Simulation summary

With r²SCAN with HSE06 band edges, we obtain for interstitial H in BaGa(BO3)F2 (P63/m) (in the growth that favours it most) a formation energy (E$_{F}$ = E$_{g}$/2) of 1.37 eV.

Calculations on Mg substituting for Sm in beta-Mo$_{2}$SmRbO$_{8}$ with r²SCAN with HSE06 band edges yield a ZPL position for electron capture by a center of charge 0 of 3.49 eV, a lattice reorganization energy λ (e⁻ capture, initial q = 0) of 1.48 eV, an average phonon energy for electron capture in charge state 0 of 61 meV, a classical energy barrier to non-radiative electron capture by the defect in charge state 0 of 0.68 eV, a photoluminescence peak energy for radiative recombination of a conduction-band electron with the defect in charge state 0 of 2.01 eV and an emission FWHM at 300 K for electron capture in charge state 0 of 0.78 eV.

Calculations on Se on Zn's site in Zn3TeSe2 (Cc) (site 4a at 0.03 0.41 0.02) with r²SCAN+rVV10 with HSE06 band edges yield a ZPL position for hole capture by a center of charge -1 of 1.47 eV, a Franck–Condon relaxation energy on hole trapping by the -1 charge state of 0.78 eV, a peak emission energy E$_{em}$ for hole capture at charge -1 (if radiative) of 0.69 eV and a PL FWHM (300 K, hole capture, initial charge -1) of 0.47 eV.

With r²SCAN with HSE06 band edges, we obtain for N on the O site in MgSrP$_{3}$O$_{2}$N$_{5}$ (P2$_{1}$/c) (site 4e at 0.21 0.09 0.13) a ZPL position for electron capture by a center of charge 0 of 4.51 eV, a lattice reorganization energy λ (e⁻ capture, initial q = 0) of 1.09 eV, an average phonon energy for electron capture in charge state 0 of 82 meV, a lower bound on the Huang–Rhys factor S for electron capture in charge state 0 of 13.3, a classical energy barrier to non-radiative electron capture by the defect in charge state 0 of 2.68 eV and a photoluminescence peak energy for radiative recombination of a conduction-band electron with the defect in charge state 0 of 3.42 eV.

With r²SCAN with HSE06 band edges, we obtain for Ga on the Sc site in GaScSr$_{2}$S$_{5}$ (Cmc2$_{1}$) an E(0/+) - E$_{VBM}$ of 0.46 eV, an E$_{CBM}$ - E(0/+) of 2.47 eV, an E(−/0) - E$_{VBM}$ of 2.56 eV, an E$_{CBM}$ - E(−/0) of 0.37 eV, an E(2−/−) - E$_{VBM}$ of 2.80 eV and an E$_{CBM}$ - E(2−/−) of 0.13 eV.

With DFT-HSE06, we obtain for F substituting for O in C$_{4}$H$_{4}$CaO$_{6}$ (calcium tartrate) (C2/c) (site 8f at 0.1 0.46 0.8) an E(−/+) - E$_{VBM}$ of 2.77 eV and an E$_{CBM}$ - E(−/+) of 3.54 eV.

Calculations on U$_{2}$N$_{2}$Se (0001) (P-3m1) (top layer Se, then U) with DFT-r2SCAN yield a WF of 5.61 eV.

With r²SCAN+rVV10, we obtain for Bi$_{2}$Sr$_{3}$BaO (107) (I4mm) (top layer Bi, then Sr (out of SrO) and Sr, from the bulk band edges) a VBM depth below vacuum of 4.02 eV.